Within ωB97M(2)//PBE0-D3(BJ), gaseous Co(iPr-dad)2 (iPr-dad: 1,4-diisopropyl-1,4-diazabutadiene) is found to have an energy of the broken-symmetry quartet relative to the broken-symmetry doublet of 36.2 kJ/mol.